Calculated properties

Task: estimate the HSE06 on r2SCAN geometries result for a Zn atom (neighbours O at 1.98, 1.99, 1.99 and 2.05 Å; nearest metal Zn at 3.00 Å; 2.2 Å from the defect) at an O vacancy (charge +2; the missing O was bonded to 1 In, 1 Ga and 2 Zn; nearest metals Ga at 2.0 Å, Zn at 2.1 Å, Zn at 2.2 Å, In at 2.4 Å and Ga at 3.5 Å) in am-InGaZnO4 (remark: such values missed their lab check; a learned potential made the glass).
Answer: quadrupole coupling C_Q of ⁶⁷Zn 22.6 MHz and field-gradient asymmetry η 0.71